r²SCAN predicts that body-centered cubic Rh has a net magnetization of 0.76 Bohr magnetons per atom.

r²SCAN gives hexagonal Fe3GaSi2 [P6/mmm] (ε_biax = +1.6% in the (0001) plane) a net magnetization of 0.00 Bohr magnetons per atom.

WC gives tetragonal Mn2PtW [P4/mmm] (uniaxial strain ∥ [110]: +1.6%) a net magnetization of 0.52 Bohr magnetons per atom.

r²SCAN gives tetragonal CCrFe2Ga [P4/mmm] a net magnetization of 1.30 Bohr magnetons per atom.

GGA-PBEsol gives CsCuAlF6 [C2] (on the lattice of CsAgAlF6) a net magnetization of 0.11 Bohr magnetons per atom.

r²SCAN predicts that PbNi2Sn2O7 [I4/mmm] (on the lattice of BaNi2Sn2O7) has a net magnetization of 0.33 Bohr magnetons per atom.

r2SCAN+D3(BJ) gives orthorhombic Cu2O6SiSn [Pmm2] (lattice parameters set to Cu2SnGeO6 values) a net magnetization of 0.20 Bohr magnetons per atom.

LDA predicts that VCo3Ga2 [Cmmm] has a net magnetization of 0.20 Bohr magnetons per atom.

HSE predicts that Ba2Fe2OSe2F2 [I4/mmm] has a net magnetization of 0.89 Bohr magnetons per atom.

WC gives orthorhombic CdCu2S2Se2V [Fmm2] (lattice parameters set to Cu2CdSnS2Se2 values) a net magnetization of 0.12 Bohr magnetons per atom.

rVV10 predicts that β-TiBr3 [P63/mcm] (at 3 GPa) (remark: doubtful: the k-mesh, or the interpolation on it, may be too coarse) has a net magnetization of 0.03 Bohr magnetons per atom.

r²SCAN gives tetragonal FeRh2Ti3 [P4/mmm] (lattice parameters set to Zr3FeRh2 values) (remark: doubtful) a net magnetization of 0.19 Bohr magnetons per atom.

GGA-PBEsol gives orthorhombic Mn2Si2Y [Fmmm] a net magnetization of 0.67 Bohr magnetons per atom.

v2-sregTM gives orthorhombic Cu2GeO6Sn [Pmm2] (remark: not the ground state) a net magnetization of 0.20 Bohr magnetons per atom.

BLYP predicts that tetragonal AuCCrSc2 [P4/mmm] (under 4 GPa) has a net magnetization of 0.41 Bohr magnetons per atom.

LDA+SOC gives trigonal Se3TeVW [P3m1] a net magnetization of 0.12 Bohr magnetons per atom.

PBEsol+SOC gives tetragonal CoLaNiP2 [I-4m2] (ε_biax = +2% in the (001) plane) a net magnetization of 0.22 Bohr magnetons per atom.

GGA-PBEsol predicts that tetragonal AsBaMn [P4/nmm] has a net magnetization of 0.61 Bohr magnetons per atom.

LDA (VWN) gives LaCo2Ge2 [I4/mmm] (on the lattice of LaAu2Ge2) a net magnetization of 0.30 Bohr magnetons per atom.

LDA predicts that monoclinic CoTa5 [P2/m] has a net magnetization of 0.08 Bohr magnetons per atom.

WC predicts that cubic Fe2InMn [Fm-3m] (remark: doubtful) has a net magnetization of 0.94 Bohr magnetons per atom.

r²SCAN predicts that MoTeS4 [P2/m] (+1% biaxial strain in the (100) plane) has a net magnetization of 0.33 Bohr magnetons per atom.

GGA-PBEsol gives orthorhombic Co2FeSn3 [Cmmm] (remark: not the ground state) a net magnetization of 0.24 Bohr magnetons per atom.

LDA predicts that tetragonal Al3Cr [I4/mmm] (remark: not the ground state) has a net magnetization of 0.25 Bohr magnetons per atom.

GGA-PBEsol predicts that tetragonal As2Co2Sr [I4/mmm] has a net magnetization of 0.15 Bohr magnetons per atom.

r2SCAN0 predicts that tetragonal BrCl5K2Mn [I4mm] has a net magnetization of 0.33 Bohr magnetons per atom.

HSE gives monoclinic InNiO2 [C2/m] a net magnetization of 0.26 Bohr magnetons per atom.

GGA-PBEsol gives tetragonal Sn2TbZn [P4/nmm] a net magnetization of 1.47 Bohr magnetons per atom.

HSE predicts that CrMo2Pd6Zn3 [Cmmm] (remark: not the ground state) has a net magnetization of 0.35 Bohr magnetons per atom.

vdW-DF-cx predicts that rhombohedral Mo3S8Te [R-3m] has a net magnetization of 0.13 Bohr magnetons per atom.

r2SCAN+SOC gives cubic Fe3Ge [Pm-3m] a net magnetization of 1.96 Bohr magnetons per atom. Experiment gives it a saturation moment per atom of 1.65 μB (cubic L1_2 (ε1), 0 K).

SOGGA predicts that Co2Ni2GeSi [P4mm] has a net magnetization of 0.10 Bohr magnetons per atom.